DFT results

With r²SCAN+rVV10, we obtain for the reaction MoO2Cl2 → MoO2Cl* + Cl* (with one of the surface's O pulled off it and onto the Mo in the product's settled form) on amorphous HfO$_2$ with a surface F density of 6.7 nm⁻² (1.19 nm² cell) (remark: one patch of a glass that a learned potential made; the slab has a lower form) a Mo–O separation at the saddle point for the bond that forms of 1.86 Å, a Cl–Hf separation at the saddle point for the bond that forms of 2.80 Å, a Mo–Cl separation at the saddle point for the bond that breaks of 3.07 Å, a lower bound on the imaginary frequency of the transition state of 58 cm^-1 and a ΔE$_{ZPE}$ of the transition state with respect to the isolated reactants of 0.02 eV.